First-principles data

[r2SCAN+rVV10] fluorinated (-111) surface of monoclinic HfO2 with 18.3 F atoms per nm², C atom (bonded to 2 O and C) of intact adsorbed EtCOOH, coverage 0.76 per nm² (remark: the surface is metastable, as it has a lower form; a bond of the surface opens): minimum C–O bond length = 1.25 Å, longest C–O bond length = 1.30 Å, length of the C–C bond = 1.49 Å, height above the topmost non-hydrogen atom of the adsorbate-free surface = 1.1 Å
[binary-encounter-Bethe (BEB) theory on G0W0 levels//ωB97X-D3(BJ)] gaseous SiH2(nPr), name: dihydrido(propyl)silicon (remark: not checked against measurements): electron energy at the ionization cross section maximum = 66 eV
[HISS] Ti_In defect near the interface between amorphous HfO2 and the amorphous In3GaZn2O8 beneath it, 0.9 Å into the amorphous In3GaZn2O8 from interface 2, at a site bonded to 6 O, Fermi level at the VBM of amorphous In3GaZn2O8, against hcp Ti and tetragonal In (remark: one site in one model; a hybrid's energy for a metal is a doubtful reference; not checked against measurements): formation energy for a defect charge of +1 = -7.31 eV, formation energy for a defect charge of 0 = -4.01 eV
[rev-vdW-DF2] bare Cu(110), ordered monolayer of the carboxylic acid C9H18O2 (R-COOH → RCOO* + ½ H2, R = octyl), 3.72 molecules per nm², 1 per cell (remark: this kind of calculation missed its lab check): height of the monolayer's topmost atom above that of the uncoated surface, excluding hydrogen atoms = 9.4 Å
[B3LYP-D4/C-PCM with no outer waters] aqueous [Ir(C5H7O2)(H2O)4]²⁺, octahedral, singlet, ligand bound by 2 carbonyl O; ligand, in any protonation state: acetylacetonate: bond length between iridium and the ligand's carbonyl O = 1.992 Å, shortest iridium–water bond length = 2.064 Å, d_max(Ir–OH2) = 2.103 Å
[rev-vdW-DF2] 6-atom niobium cluster supported on monolayer HfS2 in the 1T phase, lowest form found, unreacted with the surface (remark: the same calculation in r2SCAN+rVV10 missed its lab check; rests on an intact structure that is metastable against reacting with the surface): E_b = [n E_adatom/slab − E_cluster/slab − (n − 1) E_slab]/n = 0.42 eV, dissociation energy for loss of one atom as an isolated adatom = 0.85 eV, excess energy per atom relative to the bulk metal = 1.70 eV, binding energy relative to separate adsorbed clusters of 4 and 2 atoms (positive if bound) = 1.35 eV
[r2SCAN] amorphous multicomponent oxide with In, Ga and Zn cations in a mole ratio of 10:1:1, H atom (of a hydroxyl; nearest O at 0.975 and 1.92 Å; its O has In at 2.10 Å (which has 6 O), In at 2.26 Å (6 O), In at 2.32 Å (5 O); H at 2.17 Å) at two interstitial H from a split H2 (charge 0; as one H on metal and a hydroxyl; the metals nearest to either H are In at 1.9 Å, In at 2.0 Å, In at 2.5 Å, In at 2.6 Å and In at 2.7 Å) (remark: such values missed their lab check, which had only other elements; a learned potential made the glass): electric quadrupole coupling constant C_Q of the ²H nucleus = 0.262 MHz, electric-field-gradient (EFG) asymmetry η = 0.04
[ωB97X-D3(BJ)] gas-phase oxidative addition Ir(EtCp)(CO) + SiH2Cl2 → IrH(SiHCl2)(EtCp)(CO): partial charge on the product's iridium atom (Hirshfeld scheme) = 0.06 e